| Crystal | Symmetry | System | Method | Remark | Calculated smallest direct gap [eV] |
|---|---|---|---|---|---|
| Sr2ZrHfO6 | C2/m | - | DSH | - | 6.830 |
| SrCaCu4O4 | I-4m2 | shear strain of +6.75% between the [100] and [001] directions | B1WC | doubtful: the cells may differ in a second way, such as a distortion that only some of them made, so their differences needn't come from the stated change | 2.842 |
| Ni2In-type calcium hydride | P6_3/mmc | initial space group P63/mmc | r²SCAN+D3(BJ) | - | 2.796 |
| YMgAsO | P4/nmm | - | DSH | - | 1.953 |